- clean W(110) surface, tricarbonyl(trimethylenemethane)ruthenium adsorbed on a full inhibitor layer of pyridine (bound by pyridine → C5H4N* + ½ H2; 4.7 per nm²), supercell area 1.48 nm², p_gas = 10 Pa: transition-state theory on optB88-vdW//r2SCAN+rVV10 (remark: not checked against measurements; with estimated vibrations) log10 of the equilibrium fractional coverage by the intact molecule, ignoring reactions (250 °C) -8.8
- amorphous In-Ga-Zn-O (In:Ga:Zn = 1:1:4), Zn atom (bonded to 3 O; to 4 O without the defect; 2.46 Å from the defect) at an O vacancy (charge +2; the missing O was bonded to 1 In and 3 Zn; nearest metals In at 2.0 Å, Zn at 2.4 Å, Zn at 2.4 Å, Zn at 2.5 Å and Zn at 3.1 Å): LAK on r2SCAN geometries (remark: such values missed their lab check; a learned potential made the glass) quadrupole coupling C_Q of ⁶⁷Zn 53.0 MHz
- amorphous In-Ga-O with In:Ga = 1:1, Ga atom (bonded to 4 O at 1.83 to 1.88 Å), defect-free, melt-quenched sample 3: r2SCAN with semicore states (remark: such values missed their lab check; a learned potential made the glass) quadrupole coupling C_Q of ⁷¹Ga 7.3 MHz
- β-Si₃N₄(0001) slab terminated by 6.0 NH₂ and 6.0 NH per square nanometer of surface, C atom (in C4H15HfN4; bonded to 3 H and N; one of 4 alike) of the adsorbed product of the step N-Hf(NMe2)3* + N2H4 → N-Hf(NMe2)2(NHNH2)* + HNMe2 (earlier: Hf(NMe2)4 binds at N-H and loses NMe2 as HNMe2), θ = 0.67 nm⁻²: HSE06 ΔSCF on r2SCAN+rVV10 geometries (remark: its lab check passed, but had no case like this; the product may have lower forms) core-level C 1s binding energy (from the vacuum level of the adsorbate-free surface, calibrated to one measured line) 289.23 eV
- bare RuAl(110), O atom (in CO; bonded to C) of reacted Co(CO)3(NO) (split into C2CoNO3 (on Al and Ru) and CO (on Ru)), coverage 1.00 per nm²: r2SCAN ΔSCF on r2SCAN+rVV10 geometries (remark: its lab check passed, but had no case like this; other products may be lower) core-level O 1s binding energy (from the Fermi level, calibrated to one measured line) 531.69 eV
- Si(SiH₃)₃-F + OH⁻ (Si-F cleavage in water, cluster model of halogen-etched Si), extra explicit waters: 6, etchant: 1 M, mechanism: associative: r2SCAN-D4/SMD//B3LYP-D4 (remark: this method missed its lab check; the change with temperature is unreliable; rough, as its top isn't a saddle) log10 of the Eyring rate per bond in s⁻¹ (80 °C, 1 mol/L of etchant) 7.9
- AlH₂Cl(ads) on IrAl(110) with Al/Ir termination: detailed balance with unit sticking on RPBE//rev-vdW-DF2 (remark: the same calculation in rev-vdW-DF2 missed its lab check on binding energies; a bond is so stretched that an adsorbate may be little more than its pieces) log10 of the desorption rate constant in s⁻¹ (200 °C) -15.6, log10 of the desorption rate constant in s⁻¹ (300 °C) -10.0, log10 of the desorption rate constant in s⁻¹ (400 °C) -6.1
- SiC (P63mc), recoiling Si atom, 4H polytype, on one of the polytype's inequivalent sites, bonded to 4 C, 192-atom cell at 0 K, kicked about 3° off the line of one of its bonds, towards that neighbour, 3° from pointing at a bonded neighbour, 109° from the c axis, on a line that passes 0.1 Å from the C atom 1.9 Å ahead, one trajectory after a recoil of 22.6 eV: r2SCAN molecular dynamics kinetic energy of the struck atom (at 3.61 fs) 18.54 eV, kinetic energy of the struck atom (at 5.44 fs) 12.47 eV, kinetic energy of the struck atom (at 7.38 fs) 5.92 eV, kinetic energy of the struck atom (at 11 fs) 1.32 eV, kinetic energy of the struck atom (at 16.68 fs) 0.24 eV, kinetic energy of the struck atom (at 24.84 fs) 0.04 eV
- initially bare bixbyite In2O3(111), after replacing 6.8 O per nm² by 2 F each, removal of one surface atom as InF3(g), 1.78 nm² cell: rev-vdW-DF2//r2SCAN+rVV10 (remark: not checked against measurements; a rebuilt layer, which a real surface needn't reach; an upper bound) removal energy (at the easiest site found, with any ligands taken from the surface) 4.73 eV
- H-covered Si(111), reaction H* + H* → H2(g) (recombinative desorption) at two neighbouring top atoms (Si-H and Si-H), 1.15 nm² cell: transition-state theory on RPBE//r2SCAN+rVV10 (remark: r2SCAN+rVV10 missed its lab check on barriers) log10 of the rate constant of crossing the barrier in s⁻¹ (400 °C) -2.6, log10 of the rate constant of crossing the barrier in s⁻¹ (600 °C) 1.2, log10 of the rate constant of crossing the barrier in s⁻¹ (800 °C) 3.6, log10 of the rate constant of crossing the barrier in s⁻¹ (1000 °C) 5.2
- gaseous WF5(OH), name: pentafluoro(hydroxo)tungsten: B2GP-PLYP-D3(BJ)//ωB97X-D3(BJ) (remark: not checked against measurements) vertical ionization energy 13.83 eV, adiabatic ionization energy 11.94 eV, vertical electron affinity 1.98 eV, adiabatic electron affinity 2.64 eV, anion vertical detachment energy 3.27 eV
- an isolated pair of neutral Sc and Se atoms, lowest electronic state found, classical scattering by the repulsive part of the potential, by centre-of-mass energy: scalar-relativistic MP2 (remark: not checked against measurements; less sure, as one determinant describes the pair poorly) momentum-transfer cross section (at 100 eV) 3.98 Å², momentum-transfer cross section (at 300 eV) 2.37 Å², momentum-transfer cross section (at 1000 eV) 1.17 Å², momentum-transfer cross section (at 3000 eV) 0.578 Å²
- periclase (magnesium monoxide), carbon substitutional on oxygen (CO), charge -1, spin 1/2, about D3d symmetry, nucleus: Mg with 5 O at 2.10 to 2.17 Å and 1 C at 2.11 Å, 2.11 Å from the atom with the most spin, mean of 6 alike: r2SCAN on HSE06 geometries (remark: the isotropic part lacks core polarization) isotropic ²⁵Mg hyperfine coupling a -6.83 MHz, axial ²⁵Mg hyperfine coupling b (A∥ = a + 2b) -1.37 MHz
- Ga,Ta-codoped polar orthorhombic Hf₀.₅Zr₀.₅O₂ (Pca2₁) with 12.5% Ga and 12.5% Ta on the cation sites, fully relaxed Hf₁₂Zr₁₂Ga₄Ta₄O₆₄ supercell, one special quasi-random structure: LDA mean static permittivity (at fixed strain) 24.6, static permittivity along the long axis a (at fixed strain) 20.3, static permittivity along b (at fixed strain) 27.1, static permittivity along the polar axis c (at fixed strain) 26.4
- Cl_ad on the (0001) face of Ru, 1.7 Cl atoms per nm², energetically preferred site: rev-vdW-DF2 largest displacement of a host atom 0.03 Å, strain energy of the host lattice 0.03 eV
- gas-phase dissociation ZrCl(OMe)2⁺ → ZrCl(OMe)⁺ + OCH3: ωB97M-V//ωB97X-D3(BJ) (remark: not checked against measurements) dissociation energy at 0 K 5.12 eV
- IrO₂ (iridium(IV) oxide) (P4₂/mnm, no. 136), ruthenium substitutional on iridium (RuIr): PBEsol on r2SCAN geometries (remark: not checked against measurements) solution energy (against bulk Ru and bulk Ir) -0.80 eV
- gas-phase reaction Si(CH3)3(OCH3) + cyclo[OSiH2OSiH2OSiH2] → Si(CH3)3(OSiH2OSiH2OSiH2OCH3), second reactant: a molecular model of a siloxane ring of three Si; surface modeled: silica: ωB97X-D3(BJ) Si-O distance (broken bond, in the product) 3.71 Å, Si-O Mayer bond order (broken bond, in the product) 0.00, Si-O distance (shorter new bond in the product) 1.63 Å, Si-O Mayer bond order (shorter new bond in the product) 1.19, Si-O distance (longer new bond in the product) 1.66 Å, Si-O Mayer bond order (longer new bond in the product) 1.02
- 2H-MoS2 (P63/mmc), Sn on Mo's site: HSE06 zero phonon line (hole capture at charge -2) 0.95 eV, relaxation energy (hole capture at charge -2) 0.05 eV, emission peak if radiative (hole capture at charge -2) 0.90 eV, emission width at 300 K (hole capture at charge -2) 0.12 eV
- HfRhSn (P-62c), r2SCAN structure: r2SCAN with spin–orbit coupling + Boltzmann transport with a constant mean free path (remark: not checked against measurements) transverse orbital magnetoresistance Δρ/ρ (averaged over three axes, with field times mean free path at 100 T nm) 1.2 %, transverse orbital magnetoresistance Δρ/ρ (averaged over three axes, with field times mean free path at 1000 T nm) 50 %, longitudinal orbital magnetoresistance Δρ/ρ (averaged over three axes, with field times mean free path at 100 T nm) 0.72 %, longitudinal orbital magnetoresistance Δρ/ρ (averaged over three axes, with field times mean free path at 1000 T nm) 28 %
- gaseous MoBr4⁺, doublet, cation of: molybdenum tetrabromide: ωB97X-D3(BJ) Mo-Br distance (center to ligand) 2.293 Å, smallest Br-Mo-Br angle 107 degrees, largest Br-Mo-Br angle 111 degrees
- otherwise H-passivated Si(001)-2×1 surface with Ge as the topmost atomic layer, reaction SiH2* → Si* + H2(g) (elimination from an adsorbed fragment; the group's H leaves with one of its own H atoms) bridging the two atoms of one dimer (Ge and Ge), surface cell area 2.36 nm²: ωB97M-V//r2SCAN+rVV10 (remark: not checked against measurements) reaction energy (to the separated products) 1.64 eV, reaction energy (to the adsorbed products, before desorption) 1.59 eV, desorption energy of the gaseous product 0.05 eV
- wurtzite AlN (P63mc), P on Al's site, charge -1, spin 1/2, about Cs symmetry, nucleus: Al with 4 N at 1.87 to 1.90 Å, 5.81 Å from the atom with the most spin, mean of 2 alike: HSE06 (remark: this charge is never the stable one; rough, as it's sensitive to the k-mesh; the isotropic part lacks core polarization) principal ²⁷Al hyperfine value (smallest in size) 6.23 MHz, principal ²⁷Al hyperfine value (middle in size) 6.52 MHz, principal ²⁷Al hyperfine value (largest in size) 7.04 MHz
- second transition state in the aqueous cleavage of the Si-O bond of Si(CH3)(OH)2-OSi(OH)3 (a cluster model of a low-k organosilicate) by F⁻, 3 further explicit waters, etchant at 1 mol/L, associative path; at this point: Si-O breaks: B3LYP-D4/C-PCM Si-O distance (bond to the leaving group) 2.270 Å, magnitude of the imaginary frequency 137 cm-1
- a 6-layer stack of BN in Ab Bc Ab Bc Ab Bc stacking, sites lettered from the bottom, anions in capitals: HSE06 on r2SCAN+rVV10 geometries (remark: not checked against measurements) share of the valence band maximum on layer 6 from the bottom 0.00 %, conduction band minimum relative to the vacuum above (at M) -0.863 eV, share of the conduction band minimum on layer 1 from the bottom 2 %, share of the conduction band minimum on layer 2 from the bottom 20 %, share of the conduction band minimum on layer 3 from the bottom 24 %, share of the conduction band minimum on layer 4 from the bottom 37 %
- CH₂CH(ads) → CH₂(ads) + CH(ads) on Rh(111): harmonic transition-state theory on RPBE//rev-vdW-DF2 log10 of the forward rate constant in s⁻¹ (200 °C) 3.5, log10 of the forward rate constant in s⁻¹ (300 °C) 5.2, log10 of the forward rate constant in s⁻¹ (400 °C) 6.4, log10 of the backward rate constant in s⁻¹ (300 °C, per site at unit coverages) 2.7
- β-Ga2O3 (C2/m), C on O's site next to Ti on Ga's site, charge -1, at a 4-fold site of O and a 6-fold site of Ga, C1 symmetry: PBEsol at r2SCAN's lattice bond length C-Ga (the shortest at the defect) 1.873 Å
- alpha-quartz silicon(IV) oxide (P3₂21, no. 154), diffusion of interstitial hydrogen, path: the lowest for long-range travel along one line, charge -1: PBEsol (remark: a rival form or path lies close; not checked against measurements) migration volume (positive if pressure raises the barrier) -4.5 Å³, slope of the migration barrier with tensile biaxial strain in the (001) plane 31 meV/%, slope of the migration barrier with tensile strain under uniaxial stress along [100] (minimum over orientations) 12 meV/%, slope of the migration barrier with tensile strain under uniaxial stress along [100] (maximum over orientations) 16 meV/%
- amorphous Ga-Zn-O with Ga:Zn = 1:2, Zn atom (neighbours O at 1.85, 1.87 and 1.99 Å; nearest metal Zn at 3.08 Å; 4.14 Å from the defect) at an O vacancy (charge +1; the missing O was bonded to 4 Zn; nearest metals Zn at 1.8 Å, Zn at 2.2 Å, Zn at 2.2 Å, Zn at 2.5 Å and Zn at 3.3 Å): HSE06 on r2SCAN geometries (remark: not checked against measurements; a learned potential made the glass; it may ionize in a larger cell; the isotropic part lacks core polarization; this form is never the stable one in HSE06) isotropic ⁶⁷Zn hyperfine coupling 19.9 MHz, principal ⁶⁷Zn hyperfine value (smallest in size) 19.3 MHz, principal ⁶⁷Zn hyperfine value (middle in size) 19.7 MHz, principal ⁶⁷Zn hyperfine value (largest in size) 20.6 MHz
- amorphous InGaZnO₄ quenched at 3 K/ps, O atom (bonded to 2 In and 1 Zn; 2.52 Å from the defect) at interstitial H (charge -1; as a hydroxyl; nearest metals Zn at 2.4 Å, Ga at 2.5 Å, In at 2.6 Å, In at 2.7 Å and Zn at 3.0 Å): r2SCAN (remark: such values missed their lab check; a learned potential made the glass; it may ionize in a larger cell; metals trap two of the electrons, and in HSE06 such forms are almost never as stable as charge +1; includes a lasting rearrangement of the glass) quadrupole coupling C_Q of ¹⁷O 4.17 MHz, field-gradient asymmetry η 0.76
- the second transition state in the aqueous cleavage of the Hf-O bond of Hf(OH)3-OSi(OH)3 (a cluster model of a silicate of Hf) by HF with H3O⁺, 3 further explicit waters, etchant at 1 mol/L, its parts already together, a path on which the metal first binds the new group; at this point: H transfer: ωB97M-V/SMD//B3LYP-D4 Hf-O Wiberg bond order (bond to the leaving group) 0.41, intrinsic atomic orbital charge on the central Hf 1.83 e, intrinsic atomic orbital charge on the leaving O -0.92 e
- monoclinic hafnium(IV) oxide, molybdenum substitutional on hafnium (MoHf), M_tot = 1 μ_B at q = +1, M_tot = 2 μ_B at q = 0: DD-r2SCAN (remark: such barriers missed their lab check, and real ones can be far lower) classical capture barrier from the configuration-coordinate curves (electron capture at charge +1) 1.54 eV, Marcus capture barrier (electron capture at charge +1) 1.69 eV